[LAK ΔSCF on r2SCAN geometries] amorphous InGaZnO4 (cooled at 3 K/ps), Ga atom (neighbours O at 1.80, 1.84 and 1.93 Å; H at 1.65 Å; nearest metal Zn at 3.05 Å; 1.65 Å from the defect) at an O vacancy holding one H (charge +1; as H on metal; the missing O was bonded to 1 In, 1 Ga and 2 Zn; nearest metals Ga at 1.9 Å, Zn at 2.1 Å, Zn at 2.5 Å, In at 2.6 Å and Ga at 3.5 Å) (remark: not checked against measurements; a learned potential made the glass; without the cell's charged background, about 0.2 eV higher per unit of positive charge): Ga 2p XPS binding energy shift vs. the mean over Ga atoms in the defect-free film = -0.04 eV
[r2SCAN ΔSCF] beta-gallium(III) oxide (space group C2/m, monoclinic), Ge substitutional on Ga (Ge(Ga)), charge +1, on the Ga site with 4 O at 1.84 to 1.87 Å, atom: Ga with 4 O at 1.83 to 1.88 Å, 3.1 Å from the defect (remark: such values missed their lab check, which had only other elements): Ga 2p core-level shift relative to the same site in the perfect crystal = 0.51 eV, Ga 2p core-level shift with respect to the site-averaged pristine bulk value = 0.56 eV, initial-state contribution to the Ga 2p core-level shift relative to the same site in the perfect crystal = 0.51 eV, screening contribution to the Ga 2p binding-energy shift with respect to the corresponding site in the pristine crystal = 0.00 eV